Within harmonic transition-state theory on rev-vdW-DF2, the reaction Al(CH3CH(CH2)CH3)(Cp)* → Al(Cp)* + CH3CH(CH2)CH3* on Al/Ir-terminated IrAl(110) (remark: this method missed its lab check on barriers; the barrier may be far too high, as the top wasn't joined to the reactant; no saddle, as the path falls straight to the products) is found to have a log10 of the site-normalized backward rate constant in s⁻¹ at unit coverages, 300 °C of 4.0. An O atom (bonded to 4 Zn; 2.96 Å from the defect) at an O vacancy with one H 3.5 Å away (charge -1; as H on metal; the missing O was bonded to 1 In and 3 Zn; the metals nearest to the vacant site are In at 1.6 Å, Zn at 1.9 Å, Zn at 2.6 Å, Zn at 2.6 Å and Zn at 3.0 Å) in non-crystalline In-Zn oxide of metal composition In:Zn = 1:5 was studied in LAK on r2SCAN geometries (remark: such values missed their lab check; a learned potential made the glass; metals trap two of the electrons, and in HSE06 such forms are almost never as stable as charge +1; includes a lasting rearrangement of the glass), where its nuclear quadrupole coupling constant C_Q of ¹⁷O equals 1.37 MHz. An O atom (neighbours Ga at 1.84 Å (which has 4 O), In at 2.11 Å (6 O), In at 2.14 Å (5 O); 2.73 Å from the defect) at an O vacancy (charge 0; the missing O was bonded to 1 In and 2 Ga; nearest metals In at 1.7 Å, Ga at 1.8 Å, Ga at 2.6 Å, Ga at 3.1 Å and In at 3.8 Å) in amorphous In-Ga-Zn-O (In:Ga:Zn = 3:2:1) (1 eV broadening, energies calibrated against the measured ZnO peak) was studied in r2SCAN with a full core hole (remark: not checked against measurements; a learned potential made the glass), where its oxygen K-edge photoabsorption cross section at peak 1 of 4 equals 1.12 Mb, its O K-edge XAS peak cross-section (peak 2 of 4) equals 0.83 Mb, its σ<sub>abs</sub> at the 3rd of 4 O K-edge peaks equals 0.53 Mb and its photoabsorption cross-section σ at O K-edge peak 4 of 4 equals 0.50 Mb. Within r2SCAN+rVV10//rev-vdW-DF2, HI* → H* + I* on PF<sub>3</sub>-precovered Mo(110) (3.6 PF<sub>3</sub>/nm²) (slab cell with a surface area of 1.12 nm²) (remark: not checked against measurements) is found to have a reaction energy for separately adsorbed reactants and products of -2.55 eV. V on Ni's site in Ni3Si [Pm-3m] (rich limits set by the pure elements or spontaneous vacancies, ignoring other compounds) was studied in PBEsol on r2SCAN geometries (remark: not checked against measurements), where its V impurity formation energy in the Ni-rich limit, referenced to bulk V equals 0.68 eV and its V impurity formation energy in the Si-rich limit, referenced to bulk V equals -0.02 eV. An O atom (bonded to C and Hf, and to Hf of the surface; one of 2 alike) of intact adsorbed Hf(OtBu)4 on hydroxylated monoclinic HfO2(-111), with 2.3 terminal OH and 2.3 bridging OH per nm² (coverage 0.57 per nm²) was studied in PBEsol ΔSCF on r2SCAN+rVV10 geometries (remark: its lab check passed, but had no case like this), where its O 1s core-level binding energy (CLBE, from the surface's pre-adsorption vacuum level, aligned to one measured peak) equals 536.13 eV and its XPS chemical shift of O 1s from the substrate component equals 0.78 eV. the reaction 2 Ru(Me-amd)2(CO)2(g) + 4 SiHCl3(g) → Ru2Si3(s) + SiCl4(g) + 4 CH3NCCH2(g) + 4 HCN(g) + 4 CO(g) + 4 H2(g) + 8 HCl(g) (Me-amd: N,N'-dimethylacetamidinate) was studied in rev-vdW-DF2 (remark: this method missed its lab check, putting depositions too far uphill), where its reaction free energy at 400 °C with each gas at 1 bar equals 0.32 eV. Within HSE06, Be on Si's site next to interstitial O in 4H-SiC [P63mc] (in its lowest form at each charge) (remark: not checked against measurements) is found to have a formation energy change ΔE<sub>form</sub> of the defect in charge state 0 for a -1.5% hydrostatic change in cell volume of 101 meV, a formation energy change ΔE<sub>form</sub> of the defect in charge state 0 for a +1.5% hydrostatic change in cell volume of -101 meV, an E<sub>form</sub>(ε<sub>biax</sub> = -2%) − E<sub>form</sub>(ε<sub>biax</sub> = 0), (001) plane, q = 0 of 129 meV, an E<sub>form</sub>(ε<sub>biax</sub> = +2%) − E<sub>form</sub>(ε<sub>biax</sub> = 0), (001) plane, q = 0 of -152 meV, a formation enthalpy change of the defect in charge state 0 with uniaxial loading along [100] to -1% strain, preferred orientation of -130 meV and a formation enthalpy change of the defect in charge state 0 with uniaxial loading along [100] to +1% strain, preferred orientation of -109 meV.